Within r²SCAN+rVV10, Ta_{Zr} in Zr2PdAl (P4/mmm) (1 out of 16) is found to have a substitutional energy of 0.7 eV.